Computed values

SiH3SiHSiH3 adsorbed on Si-terminated CoSi2(111) precovered with 2.7 Me-amd per nm², 1.49 nm² cell, Me-amd: N,N'-dimethylacetamidinate / r²SCAN+rVV10//rev-vdW-DF2 (remark: the same calculation in rev-vdW-DF2 missed its lab check on clean surfaces; the layer has a lower arrangement that the search missed) / E_form using SiH₄ gas and H₂ gas as references: -0.67 eV